| Crystal | Symmetry | Case | Method | Remark | Result |
|---|---|---|---|---|---|
| HZO | Pc | aluminum-titanium pair (Al(Hf)–Ti(Hf)), polar orthorhombic phase, Hf and Zr in alternate (001) planes, charge -2, spin 1/2, about C1 symmetry, nucleus: Zr with 7 O at 2.05 to 2.24 Å, 3.39 Å from the atom with the most spin | r2SCAN on HSE06 geometries | - | site spin magnetisation (Voronoi-cell integration) 0.007 electrons |
| baddeleyite-type hafnium oxide | - | carbon-titanium pair (C(O)–Ti(Hf)), charge +1, spin 1/2, on the O site with 3 Hf at a mean 2.08 Å, about C1 symmetry, nucleus: Hf with 7 O at 2.02 to 2.34 Å, 3.12 Å from the atom with the most spin | r2SCAN on HSE06 geometries | this charge is never the stable one | site spin magnetisation (Voronoi-cell integration) 0.016 electrons |
| wurtzite GaN | P63mc | P on N's site next to a vacancy of N, net spin 1 μB at charge +2 and 0 μB at charge +1 | HSE06 | one charge is never the lowest (negative U); such values missed their lab check | Franck–Condon shift d_FC in charge state +2, from the geometry of charge state +1 0.68 eV; Huang–Rhys factor on the q = +2 potential energy surface, starting from the q = +1 structure 28; effective vibrational energy ħΩ of the charge +2 state along the +2/+1 configuration coordinate 21 meV; Franck–Condon shift d_FC in charge state +1, from the geometry of charge state +2 0.85 eV; Huang–Rhys factor on the q = +1 potential energy surface, starting from the q = +2 structure 30; effective vibrational energy ħΩ of the charge +1 state along the +2/+1 configuration coordinate 25 meV |
| amorphous Al₃O₃N network | - | reaction Al-N + NH3 → Al-NH2 + H-N of one molecule with one Al-N bond, scission of one typical 1.91 Å bond, first shell of attacked Al: 1 O + 3 N, of departing N: 4 Al, Al–N–Al angles involving this bond 87°, 113° and 114° | r2SCAN+rVV10 | a learned potential made the glass; other bonds change too; the attacked bond doesn't fully break | change in zero-point energy from the isolated gas molecule and empty glass to the transition state 0.04 eV; change in zero-point energy on reaction (from the free molecule and the empty glass) 0.11 eV |
| gaseous TeMePh | - | name: methyl(phenyl)tellurium | G0W0@ωB97X-D3(BJ)//ωB97X-D3(BJ) | not checked against measurements | negative of the energy of occupied level 2 relative to vacuum, counted from the highest, degenerate levels grouped 9.3 eV; negative of the energy of occupied level 3 relative to vacuum, counted from the highest, degenerate levels grouped 9.7 eV; negative of the energy of occupied level 4 relative to vacuum, counted from the highest, degenerate levels grouped 10.4 eV; negative of the energy of occupied level 5 relative to vacuum, counted from the highest, degenerate levels grouped 11.3 eV; negative of the energy of occupied level 6 relative to vacuum, counted from the highest, degenerate levels grouped 12.3 eV; negative of the energy of occupied level 7 relative to vacuum, counted from the highest, degenerate levels grouped 12.7 eV |
| HfSiO4 | I41/amd | P on Si's site next to Si on Hf's site, charge +1, atom: O with 1 P at 1.51 Å and 1 Hf at 2.10 Å, 1.5 Å from the defect | PBEsol ΔSCF on r2SCAN geometries | such values missed their lab check | O 1s core-level shift (CLS) referenced to the ideal bulk crystal 0.61 eV |
| cubic boron nitride | - | chromium-for-boron substitution, charge -2, spin 5/2, about Td symmetry, nucleus: B with 4 N at 1.55 to 1.57 Å, 4.41 Å from the atom with the most spin, mean of 12 alike | PBEsol on HSE06 geometries | - | ¹¹B isotropic HFCC 0.16 MHz; axial part b of the boron-11 hyperfine tensor (where A∥ = a + 2b) 0.22 MHz; nuclear quadrupole coupling constant of ¹¹B -0.20 MHz; site spin magnetisation (Voronoi-cell integration) 0.008 electrons |
| cobalt disilicide | Fm-3m | CaF2-type, under pure shear stress on (111) along [1-10] | r²SCAN | past the first instability in r2SCAN | Si–Si distance for the most elongated Si–Si neighbor pair under 35% shear strain 3.581 Å; Si–Si distance for the most elongated Si–Si neighbor pair under 36.8% shear strain 3.628 Å; Si–Si distance for the most elongated Si–Si neighbor pair under 38.5% shear strain 3.676 Å; Si–Si distance for the most elongated Si–Si neighbor pair under 42% shear strain 3.711 Å |
| amorphous SiO₂ surface bearing 4.1 OH groups per nm² | - | reaction O-H* + O-GeH3* → (O)2GeH2* + H2 (later ligand exchange; following O-H* + Ge2H6 → O-GeH3* + GeH4; the grafted Ge is bonded to one O of the surface; GeH3 = germyl), lateral cell area of 1.45 nm² | transition-state theory on RPBE//r2SCAN+rVV10 | r2SCAN+rVV10 missed its lab check on barriers; may be largely strain; one patch of a glass that a learned potential made | log10 of the rate constant in s⁻¹ at 100 °C -15.1; log10 of the rate constant in s⁻¹ at 200 °C -9.4; log10 of the rate constant in s⁻¹ at 300 °C -5.8; log10 of the rate constant in s⁻¹ at 400 °C -3.2 |
| co-substituted antipolar Pbca-ZrO₂ with Y at a cation fraction of 3.12% and H at an anion fraction of 1.56% | - | zero pressure, one Zr₃₁YO₆₃H SQS | LDA | not checked against measurements | energy above the polar orthorhombic phase (Pca2_1) -11.1 meV per formula unit |
| Mg segregant at the N-terminated Ir(111)/TiN(111) coincidence interface | - | 1 solute per 1.02 nm², 16:13 surface unit cell match, twist angle 13.9°, TiN strain 0.8% and 0.8% | r²SCAN | not checked against measurements; an idealized interface, with no sites tried inside the TiN | free-surface segregation energy of a solute from a substitutional site in bulk Ir to the Ir fracture surface (negative if bound) -2.24 eV |
| perovskite BaTiO₃ with 1 Ba replaced by La and 1 O by N in a supercell of 8 formula units | - | lowest-energy configuration found, relaxed to zero stress, space group Cm | PBEsol | not checked against measurements | lowest optical phonon frequency ω(Γ) for the 40-atom cell with no LO-TO correction 70 cm^-1; highest optic-mode wavenumber at the Brillouin-zone centre (cell of 40 atoms, LO–TO splitting omitted) 818 cm^-1 |